Computed values

* ScZn3GaO6 (R3m): HSE06 calculated band-gap energy 3.4 eV